amorphous Ga-Zn-O with Ga:Zn = 1:5, Zn atom (bonded to 4 O at 1.94 to 2.06 Å) (the lower in coupling of 2 such), sample 4, generated by quenching, no defect introduced by r2SCAN with semicore states (remark: such values missed their lab check; a learned potential made the glass; the sign means little, as η is near 1) => ⁶⁷Zn NMR quadrupolar coupling parameter C_Q -18.3 MHz